DFT results

crystal & space group & case & functional & calculated E$_g$ [eV] \\
\hline
Ba$_2$Sr$_6$Ca & C2/m & (110) facet, 10.8 Å film & HSEsol & 0.0 \\